DFT results

[r²SCAN+rVV10] Cu(IO3)(OH) (Pnma), at 300 K: frequency at 50% cumulative lattice thermal conductivity = 55 cm^-1, frequency at 90% cumulative lattice thermal conductivity = 158 cm^-1
[DFT-r2SCAN] Mg₂HgS₃ (No. 43): phonon free energy at 50 K = 39 meV atom⁻¹, phonon free energy at 100 K = 35 meV atom⁻¹, phonon free energy at 200 K = 17 meV atom⁻¹, phonon free energy at 298 K = -11 meV atom⁻¹, phonon free energy at 600 K = -137 meV atom⁻¹, phonon free energy at 1000 K = -363 meV atom⁻¹
[DFT-r2SCAN] Li₂Cr₂O₇·2H₂O (No. 15): ωLO,max = 3572 cm^-1
[DFT-r2SCAN] BaGe₂P₂ (No. 105): mean LO phonon frequency ωLO = 22 meV
[DFT-HSE06] AlZrSbO₆ (No. 102): high-frequency dielectric constant = 3.86, refractive index (RI) = 1.96, optical birefringence = 0.108, below-gap reflectance = 0.106, high-frequency polarizability α∞ = 11.6 Å³ per formula unit
[DFT-r2SCAN] Ca2CuO2F2 (I4/mmm): rms atomic displacement of calcium per Cartesian direction at 0 K = 0.047 angstrom, rms atomic displacement of copper per Cartesian direction at 0 K = 0.038 angstrom, rms atomic displacement of oxygen per Cartesian direction at 0 K = 0.060 angstrom, rms atomic displacement of fluorine per Cartesian direction at 0 K = 0.061 angstrom
[HSE06 + SOC] ZrSn2Se4 (Pbam), holes: Seebeck coefficient at 600 K and a carrier concentration of 1e+18 cm⁻³ = 573 μV K⁻¹, Seebeck coefficient at 600 K and a carrier concentration of 1e+19 cm⁻³ = 377 μV K⁻¹, Seebeck coefficient at 600 K and a carrier concentration of 1e+20 cm⁻³ = 194 μV K⁻¹, Seebeck coefficient at 600 K and a carrier concentration of 1e+21 cm⁻³ = 67 μV K⁻¹
[r²SCAN + SOC] SrCaTe₂ (No. 166): thermoelectric power of the undoped crystal parallel to the a axis at 900 K = -266 μV K⁻¹, thermoelectric power of the undoped crystal parallel to the c axis at 900 K = -267 μV K⁻¹